DFT results

Formula & Symmetry & Theory & Width of hyperbolic range [eV] & Mean interband ε2 from 800 to 2500 nm \\
\hline
Hf4N3S & P6_3/mmc & r2SCAN meta-GGA & 0.00 & 41 \\